PW91 predicts that Ag5NiSn2 (Pmm2, #25) has a N(E) within ~0.4 eV of EF of 0.410 states/eV per atom. PBE predicts that Ta7W (Im-3m, #229) has a N(E) within ~0.4 eV of EF of 1.197 states/eV per atom. vdW-DF-C09 gives CoCuSi4 (R-3m) a N(E) within ~0.4 eV of EF of 0.293 states/eV per atom. PBE gives Bi substituting for Ta (3-fold site) in TaTiN2 (P-6) (16.7% Bi) a N(E) within ~0.4 eV of EF of 0.402 states/eV per atom.